First-principles data

Q: What does r2SCAN give for crystalline Hf3MoN4 on amorphous ZrO2 (remark: a learned potential made the glass)?
A: The electrode work function (WF) after interface cleavage is 2.836 eV and the work per unit area to separate the interface without relaxation is 3.314 J/m².